| Crystal | Space group | System | Functional | Remark | Result |
|---|---|---|---|---|---|
| RuGe | R-3m | - | PBEsol+DMFT | - | largest long-lived d-shell local moment in the paramagnetic state 0.257 Bohr magnetons; largest unscreened (instantaneous) d-shell local moment 1.544 Bohr magnetons; quasiparticle mass enhancement 1.265 |
| B2 RhZn | - | on the lattice of RhAl | PBEsol+DMFT | - | largest long-lived d-shell local moment in the paramagnetic state 0.073 Bohr magnetons; largest unscreened (instantaneous) d-shell local moment 1.077 Bohr magnetons; quasiparticle mass enhancement 1.173 |
| LaCo2GeSi | I4mm | - | PBEsol+DMFT | - | largest long-lived d-shell local moment in the paramagnetic state 0.230 Bohr magnetons; largest unscreened (instantaneous) d-shell local moment 1.416 Bohr magnetons; quasiparticle mass enhancement 1.338 |
| B2 MnPd | - | +2.4% biaxial strain in the (001) plane | PBEsol+DMFT | not the ground state | largest long-lived d-shell local moment in the paramagnetic state 3.990 Bohr magnetons; largest unscreened (instantaneous) d-shell local moment 4.066 Bohr magnetons |
| Ti4PtAg | P4/mmm | - | PBEsol+DMFT | - | largest long-lived d-shell local moment in the paramagnetic state 0.090 Bohr magnetons; largest unscreened (instantaneous) d-shell local moment 1.677 Bohr magnetons; quasiparticle mass enhancement 1.150 |
| FeCo2PdN | P4/mmm | +3.38% shear strain between [110] and [001] | PBEsol+DMFT | - | largest long-lived d-shell local moment in the paramagnetic state 2.501 Bohr magnetons; largest unscreened (instantaneous) d-shell local moment 2.752 Bohr magnetons |
| defect chalcopyrite MnGa2Se4 | - | - | PBEsol+DMFT | - | largest long-lived d-shell local moment in the paramagnetic state 4.758 Bohr magnetons; largest unscreened (instantaneous) d-shell local moment 4.784 Bohr magnetons |
| MnFeAgAl3 | I4/mmm | - | PBEsol+DMFT | - | largest long-lived d-shell local moment in the paramagnetic state 1.932 Bohr magnetons; largest unscreened (instantaneous) d-shell local moment 2.499 Bohr magnetons; quasiparticle mass enhancement 3.626 |
| In2MnZnF6 | Fm-3m | - | PBEsol+DMFT | - | largest long-lived d-shell local moment in the paramagnetic state 4.912 Bohr magnetons; largest unscreened (instantaneous) d-shell local moment 4.921 Bohr magnetons |
| TiTaO4 | I41md | - | PBEsol+DMFT | - | largest long-lived d-shell local moment in the paramagnetic state 0.906 Bohr magnetons; largest unscreened (instantaneous) d-shell local moment 1.339 Bohr magnetons |
| RuNiP | P-62m | - | PBEsol+DMFT | - | largest long-lived d-shell local moment in the paramagnetic state 0.178 Bohr magnetons; largest unscreened (instantaneous) d-shell local moment 1.507 Bohr magnetons; quasiparticle mass enhancement 1.231 |
| YCoAl2 | Cmcm | - | PBEsol+DMFT | - | largest long-lived d-shell local moment in the paramagnetic state 0.130 Bohr magnetons; largest unscreened (instantaneous) d-shell local moment 1.368 Bohr magnetons; quasiparticle mass enhancement 1.156 |
| FeCoSi2 | P4/mmm | - | PBEsol+DMFT | - | largest long-lived d-shell local moment in the paramagnetic state 0.419 Bohr magnetons; largest unscreened (instantaneous) d-shell local moment 1.614 Bohr magnetons; quasiparticle mass enhancement 1.582 |
| NiO | R-3m | -1% uniaxial strain along [1-100] | PBEsol+DMFT | - | largest long-lived d-shell local moment in the paramagnetic state 1.877 Bohr magnetons; largest unscreened (instantaneous) d-shell local moment 1.907 Bohr magnetons |
| Mn2Co4In5Ga | I4/mmm | - | PBEsol+DMFT | - | largest long-lived d-shell local moment in the paramagnetic state 3.124 Bohr magnetons; largest unscreened (instantaneous) d-shell local moment 3.351 Bohr magnetons |
| FeMnNi | I4mm | - | PBEsol+DMFT | - | largest long-lived d-shell local moment in the paramagnetic state 1.050 Bohr magnetons; largest unscreened (instantaneous) d-shell local moment 2.308 Bohr magnetons; quasiparticle mass enhancement 2.275 |
| Co2ZnSn | Fm-3m | +2.4% biaxial strain in the (110) plane, other dimensions held | PBEsol+DMFT | - | largest long-lived d-shell local moment in the paramagnetic state 0.326 Bohr magnetons; largest unscreened (instantaneous) d-shell local moment 1.383 Bohr magnetons; quasiparticle mass enhancement 1.744 |
| W2VS5Te | Cm | - | PBEsol+DMFT | - | largest long-lived d-shell local moment in the paramagnetic state 0.435 Bohr magnetons; largest unscreened (instantaneous) d-shell local moment 1.837 Bohr magnetons; quasiparticle mass enhancement 1.311 |
| Ba2PdO4 | Cmmm | - | PBEsol+DMFT | - | largest long-lived d-shell local moment in the paramagnetic state 0.000 Bohr magnetons; largest unscreened (instantaneous) d-shell local moment 1.116 Bohr magnetons |
| HfCoGe | P4/nmm | - | PBEsol+DMFT | - | largest long-lived d-shell local moment in the paramagnetic state 0.243 Bohr magnetons; largest unscreened (instantaneous) d-shell local moment 1.416 Bohr magnetons; quasiparticle mass enhancement 1.283 |
| Mg3RhCd2 | P4/mmm | - | PBEsol+DMFT | - | largest long-lived d-shell local moment in the paramagnetic state 0.042 Bohr magnetons; largest unscreened (instantaneous) d-shell local moment 0.928 Bohr magnetons; quasiparticle mass enhancement 1.034 |
| alpha-MoTe2 | - | at 3 GPa | PBEsol+DMFT | - | largest long-lived d-shell local moment in the paramagnetic state 0.045 Bohr magnetons; largest unscreened (instantaneous) d-shell local moment 1.778 Bohr magnetons |
| LaRuCoB2 | I-4m2 | - | PBEsol+DMFT | - | largest long-lived d-shell local moment in the paramagnetic state 0.074 Bohr magnetons; largest unscreened (instantaneous) d-shell local moment 1.483 Bohr magnetons; quasiparticle mass enhancement 1.143 |
| TiSeHI | R3m | - | PBEsol+DMFT | - | largest long-lived d-shell local moment in the paramagnetic state 0.045 Bohr magnetons; largest unscreened (instantaneous) d-shell local moment 1.536 Bohr magnetons |
| NiCuAs | P4/nmm | on the lattice of NiZnAs | PBEsol+DMFT | - | largest long-lived d-shell local moment in the paramagnetic state 0.094 Bohr magnetons; largest unscreened (instantaneous) d-shell local moment 0.991 Bohr magnetons; quasiparticle mass enhancement 1.237 |
| Na2RuCl6 | R-3 | - | PBEsol+DMFT | - | largest long-lived d-shell local moment in the paramagnetic state 1.792 Bohr magnetons; largest unscreened (instantaneous) d-shell local moment 2.166 Bohr magnetons |
| VNi5 | Cmmm | - | PBEsol+DMFT | - | largest long-lived d-shell local moment in the paramagnetic state 0.176 Bohr magnetons; largest unscreened (instantaneous) d-shell local moment 1.889 Bohr magnetons; quasiparticle mass enhancement 1.524 |
| B19 VPt | - | -1.6% uniaxial strain along [010] | PBEsol+DMFT | - | largest long-lived d-shell local moment in the paramagnetic state 0.473 Bohr magnetons; largest unscreened (instantaneous) d-shell local moment 1.959 Bohr magnetons; quasiparticle mass enhancement 1.470 |
| TiMoPtAl3 | Amm2 | - | PBEsol+DMFT | - | largest long-lived d-shell local moment in the paramagnetic state 0.114 Bohr magnetons; largest unscreened (instantaneous) d-shell local moment 1.715 Bohr magnetons; quasiparticle mass enhancement 1.108 |
| TiZrGe | I4/mmm | - | PBEsol+DMFT | - | largest long-lived d-shell local moment in the paramagnetic state 0.183 Bohr magnetons; largest unscreened (instantaneous) d-shell local moment 1.634 Bohr magnetons; quasiparticle mass enhancement 1.147 |
| NbTa2Mo | Fm-3m | - | PBEsol+DMFT | - | largest long-lived d-shell local moment in the paramagnetic state 0.151 Bohr magnetons; largest unscreened (instantaneous) d-shell local moment 1.748 Bohr magnetons; quasiparticle mass enhancement 1.068 |
| Sr2Fe2OSe2F2 | I4/mmm | at 12 GPa | PBEsol+DMFT | - | largest long-lived d-shell local moment in the paramagnetic state 3.763 Bohr magnetons; largest unscreened (instantaneous) d-shell local moment 3.797 Bohr magnetons |